Simulation summary

carbon interstitial at the Σ75 asymmetric grain boundary (3 $\bar{4}$ 0)/(2 $\bar{1}$1 10) in face-centered cubic iridium, misorientation angle 52.2°, site 1 of 160, sorted from most to least stable with an ML potential, 0.9 solute atoms nm⁻² by RPBE (remark: not checked against measurements) -> ΔE$_{seg}$ (reference: solute at its most stable site in bulk Ir, negative = favourable) -1.58 eV